At the Boltzmann equation in r2SCAN+U, with Ni's mass set to 184 level, Ni2Mn3O8 (C2/m) (temperature: 300, mass of: Ni, mass: 184.0) (remark: without scattering by spins) shows a directionally averaged κL at 300 K from the r2SCAN+U phonon BTE with one element's mass altered of 19.55 W/(m·K), a phonon thermal conductivity κph in the best heat-conducting direction at 300 K with the mass of one atomic species altered (Boltzmann transport, r2SCAN with a Hubbard U correction) of 24.20 W/(m·K), a minimum over directions of the lattice thermal conductivity κl at 300 K from r2SCAN+U Boltzmann transport with mass substitution on one element of 13.46 W/(m·K), a r²SCAN+U Boltzmann-transport phonon thermal conductivity anisotropy factor (maximum/minimum) at 300 K with one element's atomic mass altered of 1.80, a directionally averaged lattice thermal conductivity of the isotopically pure crystal at 300 K from the Boltzmann transport equation using r²SCAN+U, with an altered atomic mass for one element of 20.23 W/(m·K) and an a-axis lattice thermal conductivity at 300 K (BTE, r2SCAN+U, atomic mass of one element modified) of 13.71 W/(m·K).